DFT results

We ran PBEsol0 on monoclinic MoS2Te6Ti2W (space group Cm) (remark: doubtful: it includes the strain energy of another functional's geometry) and found that its energy relative to the composition-weighted average of TiMoSTe3 and TiWSTe3 in their P3m1 forms is -0.755 meV atom⁻¹.